Computed values

Calculations on gaseous Se2 (name: diselenium) with ωB97M-V//ωB97X-D3(BJ) yield an adiabatic electron affinity (EA_a) of 1.95 eV.
Calculations on gaseous IrCp(CO)(CNMe) (name: carbonyl(cyclopentadienyl)(methyl isocyanide)iridium) with ωB97M-V//ωB97X-D3(BJ) (remark: not checked against measurements; the ion is at best metastable; a dipole-bound anion wouldn't show in this basis) yield an adiabatic electron affinity (EA_a) of -0.17 eV.
With CCSD(T)//ωB97X-D3(BJ), we obtain for gaseous Ir(PMe3) (name: (trimethylphosphine)iridium) (remark: not checked against measurements; a ground state's spin is unsure; more diffuse functions might bind the anion more; the ion is at best metastable) an adiabatic electron affinity (EA_a) of 0.41 eV and a vertical electron detachment energy of the anion of 0.47 eV.
With ωB97M-V//ωB97X-D3(BJ), we obtain for gaseous Te(iPr)2 (name: diisopropyltellurium) (remark: not checked against measurements; the ion is at best metastable) an EA_ad (anion is a loosely bound fragment complex) of -0.09 eV.
With PBE0-D3(BJ)//ωB97X-D3(BJ), we obtain for gaseous ClO3 (name: chlorine trioxide) (remark: this method's mean absolute error is over its lab check's limit) an adiabatic electron affinity (EA_a) of 3.89 eV.
With ωB97M-V//ωB97X-D3(BJ), we obtain for gaseous AlCpMe2 (name: (cyclopentadienyl)dimethylaluminium) (remark: not checked against measurements; the ion is at best metastable) an AEA with rearrangement upon electron attachment of -0.17 eV and an anion vertical detachment energy (after anion rearrangement) of 0.97 eV.
Calculations on gaseous Si(NsBu2) (name: (di-sec-butylamido)silicon) with B2GP-PLYP-D3(BJ)//ωB97X-D3(BJ) (remark: not checked against measurements; a ground state's spin is unsure) yield an adiabatic electron affinity (EA_a) of 0.15 eV and a vertical electron detachment energy of the anion of 0.24 eV.
Calculations on gaseous i-Si4H10 (name: isotetrasilane) with ωB97M-V//ωB97X-D3(BJ) (remark: not checked against measurements) yield an adiabatic electron affinity (EA_a) of 0.04 eV and a vertical electron detachment energy of the anion of 1.15 eV.